Simulation summary

crystal, system, functional, remark, result
"atomic H adsorbed on Si(111), with one CH3 on each top Si atom", coverage 0.87 per nm², r2SCAN+rVV10, "the gap nearly closes, so it's sensitive to the cell and method; at best metastable, as a reacted form is lower in r2SCAN+rVV10; a bond of the surface opens", E_def(surface) 1.75 eV; interaction energy of the deformed adsorbate and surface -2.23 eV; nonlocal vdW term of the adsorption energy -0.03 eV; change in zero-point energy upon adsorption 0.17 eV; maximum harmonic frequency of the adsorbate 1614 cm-1
HfCp2Me2 adsorbed on amorphous SiO2 with 4.1 F per nm², "not dissociated, surface concentration 0.69E14 cm-2", r2SCAN+rVV10, "one small patch, and a learned potential made the glass; the surface is metastable, as it has a lower form", E_def(surface) 0.02 eV; adsorbate distortion energy 0.03 eV; interaction energy of the deformed adsorbate and surface -0.73 eV; nonlocal vdW term of the adsorption energy -0.59 eV